bare Cu(111) versus amorphous Al2O3 with 7.2 OH per nm², initial uptake of HfCl4 after the inhibitor 3-hexyne (100 Pa; a full layer wherever it stays), precursor at 10 Pa / transition-state theory on rev-vdW-DF2//r2SCAN+rVV10 (no better than guessing on published processes) (remark: this method missed its lab check on sticking probabilities; first steps on ideal surfaces, not a film's selectivity; one patch of a glass that a learned potential made; the limits are for a further step that takes 1 s or no time; the slab has a lower form; this approach missed its lab check on selectivity; uptake on Al2O3 may be too high; uptake on Cu(111) is rough) / lower limit of log10 of the uptake rate on Cu(111) over that on Al2O3 (150 °C) -8.8 / lower limit of log10 of the uptake rate on Cu(111) over that on Al2O3 (250 °C) -13.7 / lower limit of log10 of the uptake rate on Cu(111) over that on Al2O3 (350 °C) -11.1 / upper limit of log10 of the uptake rate on Cu(111) over that on Al2O3 (150 °C) 0.0 / upper limit of log10 of the uptake rate on Cu(111) over that on Al2O3 (250 °C) -2.5 / upper limit of log10 of the uptake rate on Cu(111) over that on Al2O3 (350 °C) -0.1